{"formula": "wolframite-type ScNbO4", "sg": "P2/c", "case": "P-on-O substitution (PO) (next to 1 Nb and 2 Sc), site fraction 1/16", "xc": "r2SCAN meta-GGA", "energy of substitution [eV]": 7.83}